We ran r²SCAN+rVV10 on HfSnS3 (Pnma) and found that its Pugh's ratio B/G is 1.53, its longitudinal sound velocity is 3.33 km/s, its shear wave velocity is 1.97 km/s, its mean sound speed is 2.18 km/s, its Debye temperature is 226 K and its theoretical minimum κ_L is 0.49 W/m-K.

We ran DFT (r2SCAN) on Ru4Si3 (Pnma) (remark: metallic, and in good metals electrons carry most of the heat) and found that its Pugh's ratio B/G is 2.20, its longitudinal sound velocity is 6.67 km/s, its shear wave velocity is 3.55 km/s, its mean sound speed is 3.97 km/s, its Debye temperature is 506 K and its theoretical minimum κ_L is 1.4 W/m-K.

When Hf4ZnAl (C2/m) is calculated with DFT (r2SCAN) (remark: metallic, and in good metals electrons carry most of the heat), the Pugh's ratio B/G is 1.85, the longitudinal sound velocity is 4.24 km/s, the shear wave velocity is 2.37 km/s, the mean sound speed is 2.64 km/s, the Debye temperature is 290 K and the theoretical minimum κ_L is 0.68 W/m-K.

When La2RhPdP2 (P-6m2) is calculated with DFT (r2SCAN) (remark: metallic, and in good metals electrons carry most of the heat), the Pugh's ratio B/G is 2.74, the longitudinal sound velocity is 4.85 km/s, the shear wave velocity is 2.40 km/s, the mean sound speed is 2.70 km/s, the Debye temperature is 292 K and the theoretical minimum κ_L is 0.71 W/m-K.

We ran DFT (r2SCAN) on InHf4GeC2 (P-6m2, hexagonal) (remark: metallic, and in good metals electrons carry most of the heat) and found that its Pugh's ratio B/G is 1.46, its longitudinal sound velocity is 5.00 km/s, its shear wave velocity is 2.99 km/s, its mean sound speed is 3.31 km/s, its Debye temperature is 385 K and its theoretical minimum κ_L is 0.93 W/m-K.

When the Ag-Zn-Ga compound Ag7Zn2Ga2 (Imm2, orthorhombic) is calculated with DFT (r2SCAN) (remark: metallic, and in good metals electrons carry most of the heat), the Pugh's ratio B/G is 4.72, the longitudinal sound velocity is 3.65 km/s, the shear wave velocity is 1.49 km/s, the mean sound speed is 1.68 km/s, the Debye temperature is 196 K and the theoretical minimum κ_L is 0.56 W/m-K.

We ran DFT (r2SCAN) on the strontium calcium ruthenium oxide Sr3CaRu2O9 (P2_1/c, monoclinic) and found that its Pugh's ratio B/G is 2.07, its longitudinal sound velocity is 6.44 km/s, its shear wave velocity is 3.49 km/s, its mean sound speed is 3.90 km/s, its Debye temperature is 492 K and its theoretical minimum κ_L is 1.3 W/m-K.

We ran DFT (r2SCAN) on the La-Pd-Zn compound LaPd2Zn (R-3m, rhombohedral) (remark: metallic, and in good metals electrons carry most of the heat) and found that its Pugh's ratio B/G is 3.04, its longitudinal sound velocity is 3.87 km/s, its shear wave velocity is 1.85 km/s, its mean sound speed is 2.08 km/s, its Debye temperature is 227 K and its theoretical minimum κ_L is 0.56 W/m-K.

We ran DFT (r2SCAN) on the nickel zinc boride Ni6Zn2B (Fm-3m, cubic) (remark: metallic, and in good metals electrons carry most of the heat) and found that its Pugh's ratio B/G is 3.07, its longitudinal sound velocity is 5.75 km/s, its shear wave velocity is 2.74 km/s, its mean sound speed is 3.08 km/s, its Debye temperature is 417 K and its theoretical minimum κ_L is 1.3 W/m-K.

When the V-Fe-Al compound VFe2Al5 (I4/mmm, tetragonal) is calculated with DFT (r2SCAN) (remark: metallic, and in good metals electrons carry most of the heat), the Pugh's ratio B/G is 1.57, the longitudinal sound velocity is 7.37 km/s, the shear wave velocity is 4.32 km/s, the mean sound speed is 4.79 km/s, the Debye temperature is 598 K and the theoretical minimum κ_L is 1.6 W/m-K.

When CrMnRuGe (F-43m) is calculated with DFT (r2SCAN) (remark: metallic, and in good metals electrons carry most of the heat), the Pugh's ratio B/G is 2.22, the longitudinal sound velocity is 5.51 km/s, the shear wave velocity is 2.92 km/s, the mean sound speed is 3.27 km/s, the Debye temperature is 408 K and the theoretical minimum κ_L is 1.1 W/m-K.

When the La-Mn-Ir compound La2MnIr3 (R-3m, rhombohedral) is calculated with DFT (r2SCAN) (remark: metallic, and in good metals electrons carry most of the heat), the Pugh's ratio B/G is 3.13, the longitudinal sound velocity is 3.95 km/s, the shear wave velocity is 1.87 km/s, the mean sound speed is 2.10 km/s, the Debye temperature is 234 K and the theoretical minimum κ_L is 0.60 W/m-K.

We ran r²SCAN+rVV10 on the magnesium gallium aluminum selenide MgGaAlSe4 (I-4, tetragonal) and found that its Pugh's ratio B/G is 1.88, its longitudinal sound velocity is 4.10 km/s, its shear wave velocity is 2.29 km/s, its mean sound speed is 2.55 km/s, its Debye temperature is 259 K and its theoretical minimum κ_L is 0.56 W/m-K.

When NaMg2Se2O7H (Pnma, orthorhombic) is calculated with DFT (r2SCAN), the Pugh's ratio B/G is 2.32, the longitudinal sound velocity is 5.08 km/s, the shear wave velocity is 2.66 km/s, the mean sound speed is 2.97 km/s, the Debye temperature is 379 K and the theoretical minimum κ_L is 1.1 W/m-K.

When the zirconium titanium selenide ZrTiSe (P4/nmm, tetragonal) is calculated with DFT (r2SCAN) (remark: metallic, and in good metals electrons carry most of the heat), the Pugh's ratio B/G is 1.98, the longitudinal sound velocity is 4.85 km/s, the shear wave velocity is 2.67 km/s, the mean sound speed is 2.97 km/s, the Debye temperature is 327 K and the theoretical minimum κ_L is 0.77 W/m-K.

We ran DFT (r2SCAN) on Y3Ni2PdAl3 (P-62m) (remark: metallic, and in good metals electrons carry most of the heat) and found that its Pugh's ratio B/G is 3.07, its longitudinal sound velocity is 5.03 km/s, its shear wave velocity is 2.40 km/s, its mean sound speed is 2.70 km/s, its Debye temperature is 303 K and its theoretical minimum κ_L is 0.78 W/m-K.

When Ga3Zr6C2N (C2/m, monoclinic) is calculated with DFT (r2SCAN) (remark: metallic, and in good metals electrons carry most of the heat), the Pugh's ratio B/G is 1.59, the longitudinal sound velocity is 6.21 km/s, the shear wave velocity is 3.63 km/s, the mean sound speed is 4.03 km/s, the Debye temperature is 470 K and the theoretical minimum κ_L is 1.2 W/m-K.

When barium ferroniobate (P-3m1, trigonal) is calculated with r²SCAN+U, the Pugh's ratio B/G is 1.94, the longitudinal sound velocity is 6.23 km/s, the shear wave velocity is 3.45 km/s, the mean sound speed is 3.84 km/s, the Debye temperature is 476 K and the theoretical minimum κ_L is 1.3 W/m-K.

When the zirconium vanadium nickel phosphide Zr4VNi4P4 (I4/m, tetragonal) is calculated with DFT (r2SCAN) (remark: metallic, and in good metals electrons carry most of the heat), the Pugh's ratio B/G is 1.85, the longitudinal sound velocity is 6.80 km/s, the shear wave velocity is 3.81 km/s, the mean sound speed is 4.24 km/s, the Debye temperature is 522 K and the theoretical minimum κ_L is 1.4 W/m-K.

When the Mg-Al compound Mg8Al (I4/mmm, tetragonal) is calculated with DFT (r2SCAN) (remark: metallic, and in good metals electrons carry most of the heat), the Pugh's ratio B/G is 1.69, the longitudinal sound velocity is 6.38 km/s, the shear wave velocity is 3.67 km/s, the mean sound speed is 4.07 km/s, the Debye temperature is 434 K and the theoretical minimum κ_L is 0.98 W/m-K.

When Y4SnGeTe2 (I-4m2) is calculated with r²SCAN+rVV10 (remark: metallic, and in good metals electrons carry most of the heat), the Pugh's ratio B/G is 1.57, the longitudinal sound velocity is 4.46 km/s, the shear wave velocity is 2.62 km/s, the mean sound speed is 2.90 km/s, the Debye temperature is 283 K and the theoretical minimum κ_L is 0.58 W/m-K.

We ran DFT (r2SCAN) on Y3Ag3SnS8 (R-3m) and found that its Pugh's ratio B/G is 3.25, its longitudinal sound velocity is 4.27 km/s, its shear wave velocity is 1.99 km/s, its mean sound speed is 2.24 km/s, its Debye temperature is 236 K and its theoretical minimum κ_L is 0.57 W/m-K.

We ran r²SCAN+U on NiInF6 (P-1) and found that its Pugh's ratio B/G is 1.23, its longitudinal sound velocity is 4.08 km/s, its shear wave velocity is 2.54 km/s, its mean sound speed is 2.80 km/s, its Debye temperature is 361 K and its theoretical minimum κ_L is 0.95 W/m-K.

When the Fe-Ru-Al compound Fe3RuAl4 (P4/mmm, tetragonal) is calculated with DFT (r2SCAN) (remark: metallic, and in good metals electrons carry most of the heat), the Pugh's ratio B/G is 1.65, the longitudinal sound velocity is 6.66 km/s, the shear wave velocity is 3.86 km/s, the mean sound speed is 4.28 km/s, the Debye temperature is 546 K and the theoretical minimum κ_L is 1.5 W/m-K.